Computed values

* glassy TiSi2O6, one He atom, at one cell's bottleneck, in a ring of 2 Ti, 4 Si and 6 O atoms, centred 2 Å from the nearest atom of the undisturbed glass, closest contact He to O 2.32 Å: r2SCAN on r2SCAN+rVV10 geometries (remark: not checked against measurements; a learned potential made the glass) bottleneck energy of the easiest permeation path through the glass, relative to the permeant in vacuum 0.30 eV
* amorphous Y2Si2O7, one N2 molecule, at one cell's bottleneck, in a ring of 4 Y, 2 Si and 6 O atoms, centred 1.15 Å from the nearest atom of the undisturbed glass, closest contact N to O 2.32 Å: r2SCAN on r2SCAN+rVV10 geometries (remark: not checked against measurements; a learned potential made the glass; bonds of the glass change; a lower path may be missing) bottleneck energy of the easiest permeation path through the glass, relative to the permeant in vacuum 3.56 eV, migration barrier from the lowest-energy site to the highest saddle point on the most favorable path through the glass 2.74 eV
* glassy Na2Si2O5, one H2 molecule, at one cell's bottleneck, in a ring of 3 Na, 3 Si and 6 O atoms, centred 0.63 Å from the nearest atom of the undisturbed glass, closest contact H to O 1.94 Å: r2SCAN+rVV10 (remark: not checked against measurements; a learned potential made the glass; bonds of the glass change; the top is approximate, as no saddle converged) bottleneck energy of the easiest permeation path through the glass, relative to the permeant in vacuum 0.79 eV, migration barrier from the lowest-energy site to the highest saddle point on the most favorable path through the glass 0.96 eV, ZPE-corrected minus uncorrected permeation barrier 0.14 eV
* glassy HfAl2O5, one Ne atom, at one cell's bottleneck, in a ring of 2 Al, 2 Hf and 4 O atoms, centred 1.65 Å from the nearest atom of the undisturbed glass, closest contact Ne to Al 2.11 Å: r2SCAN+rVV10 (remark: not checked against measurements; a learned potential made the glass; bonds of the glass change) bottleneck energy of the easiest permeation path through the glass, relative to the permeant in vacuum 2.82 eV, migration barrier from the lowest-energy site to the highest saddle point on the most favorable path through the glass 2.34 eV, ZPE-corrected minus uncorrected permeation barrier 0.05 eV
* amorphous SiO_x (x = 1.5) in a supercell of composition Si44O66, one N2 molecule: r2SCAN on r2SCAN+rVV10 geometries (remark: not checked against measurements; the glass is a bond-switching model; in some cells the top is approximate, as no saddle converged) median permeation barrier over 5 cells (highest point on the lowest-barrier path through the glass, relative to the free gas) 1.20 eV
* amorphous SiO2 of ordinary density, built by bond switching, one HF molecule, at one cell's bottleneck, in a ring of 8 Si and 8 O atoms, centred 1.98 Å from the nearest atom of the undisturbed glass, closest contact H to O 1.60 Å: PBE0-D3(BJ) on r2SCAN+rVV10 geometries (remark: not checked against measurements; the glass is a bond-switching model) bottleneck energy of the easiest permeation path through the glass, relative to the permeant in vacuum 0.21 eV, migration barrier from the lowest-energy site to the highest saddle point on the most favorable path through the glass 0.70 eV
* glassy Nb2O5, one triplet O2 molecule, bottleneck of one cell, d(center–nearest atom) = 1.9 Å in the unperturbed host, guest–host d_min = 2.32 Å for O···O: r2SCAN+rVV10 (remark: not checked against measurements; a learned potential made the glass; the search can miss sites where the gas takes an electron or reacts; what the saddle joins is unconfirmed; the top is approximate, as no saddle converged) bottleneck energy of the easiest permeation path through the glass, relative to the permeant in vacuum 2.02 eV, migration barrier from the lowest-energy site to the highest saddle point on the most favorable path through the glass 2.15 eV, ZPE-corrected minus uncorrected permeation barrier 0.06 eV
* glassy GeS2, one CO2 molecule, at one supercell's bottleneck, with a closest O–S contact of 2.88 Å and its centre 2.52 Å from the nearest atom of the empty host: r2SCAN+rVV10 (remark: not checked against measurements; a learned potential made the glass; the barrier is only a lower bound for its path) bottleneck energy of the easiest permeation path through the glass, relative to the permeant in vacuum 0.36 eV, migration barrier from the lowest-energy site to the highest saddle point on the most favorable path through the glass 0.79 eV, ZPE-corrected minus uncorrected permeation barrier 0.03 eV
* glassy Hf2Si2O5N2, one triplet O2 molecule, bottleneck of one cell, d(center–nearest atom) = 1.77 Å in the unperturbed host, guest–host d_min = 2.32 Å for O···O: r2SCAN on r2SCAN+rVV10 geometries (remark: not checked against measurements; a learned potential made the glass; bonds of the glass change; the search can miss sites where the gas takes an electron or reacts; for the intact gas, which may also react with the glass; what the saddle joins is unconfirmed; the top is approximate, as no saddle converged) bottleneck energy of the easiest permeation path through the glass, relative to the permeant in vacuum 2.97 eV, migration barrier from the lowest-energy site to the highest saddle point on the most favorable path through the glass 2.76 eV
* glassy GeSe2, one triplet O2 molecule, at one supercell's bottleneck, with a closest O–Se contact of 3.01 Å and its centre 2.47 Å from the nearest atom of the empty host: PBE0-D3(BJ) on r2SCAN+rVV10 geometries (remark: not checked against measurements; a learned potential made the glass; the search can miss sites where the gas takes an electron or reacts; the top is approximate, as no saddle converged) bottleneck energy of the easiest permeation path through the glass, relative to the permeant in vacuum 0.52 eV, migration barrier from the lowest-energy site to the highest saddle point on the most favorable path through the glass 0.71 eV
* glassy ZrO2, one triplet O2 molecule, at one supercell's bottleneck, with a closest O–Zr contact of 2.12 Å and its centre 1.53 Å from the nearest atom of the empty host: rev-vdW-DF2 on r2SCAN+rVV10 geometries (remark: not checked against measurements; a learned potential made the glass; bonds of the glass change; the search can miss sites where the gas takes an electron or reacts; for the intact gas, which may also react with the glass; the gas reacts beyond the saddle; a lower path may be missing) bottleneck energy of the easiest permeation path through the glass, relative to the permeant in vacuum 4.20 eV
* glassy As2Se3, one H2O molecule, at one supercell's bottleneck, with a closest H–Se contact of 2.15 Å and its centre 2.07 Å from the nearest atom of the empty host: PBE0-D3(BJ) on r2SCAN+rVV10 geometries (remark: not checked against measurements; a learned potential made the glass; one of the path's saddles is unconfirmed, so the barrier may be too low; a lower path may be missing) bottleneck energy of the easiest permeation path through the glass, relative to the permeant in vacuum 0.43 eV, migration barrier from the lowest-energy site to the highest saddle point on the most favorable path through the glass 0.93 eV
* amorphous MgSiO3, one Ar atom, at one cell's bottleneck, in a ring of 3 Mg, 3 Si and 6 O atoms, centred 1.05 Å from the nearest atom of the undisturbed glass, closest contact Ar to Mg 2.29 Å: PBE0-D3(BJ) on r2SCAN+rVV10 geometries (remark: not checked against measurements; a learned potential made the glass; bonds of the glass change; a lower path may be missing) bottleneck energy of the easiest permeation path through the glass, relative to the permeant in vacuum 3.68 eV, migration barrier from the lowest-energy site to the highest saddle point on the most favorable path through the glass 3.46 eV
* glassy GeO2, one triplet O2 molecule, at one cell's bottleneck, in a ring of 8 Ge and 8 O atoms, centred 1.44 Å from the nearest atom of the undisturbed glass, closest contact O to O 2.57 Å: r2SCAN+rVV10 (remark: not checked against measurements; a learned potential made the glass; bonds of the glass change; the search can miss sites where the gas takes an electron or reacts; the barrier is only a lower bound for its path) bottleneck energy of the easiest permeation path through the glass, relative to the permeant in vacuum 1.00 eV, migration barrier from the lowest-energy site to the highest saddle point on the most favorable path through the glass 1.35 eV, ZPE-corrected minus uncorrected permeation barrier 0.05 eV
* amorphous Sc2O3, one H2 molecule, at one cell's bottleneck, in a ring of 4 Sc and 4 O atoms, centred 1.71 Å from the nearest atom of the undisturbed glass, closest contact H to O 1.76 Å: PBE0-D3(BJ) on r2SCAN+rVV10 geometries (remark: not checked against measurements; a learned potential made the glass; for the intact gas, which may also react with the glass) bottleneck energy of the easiest permeation path through the glass, relative to the permeant in vacuum 1.73 eV, migration barrier from the lowest-energy site to the highest saddle point on the most favorable path through the glass 1.34 eV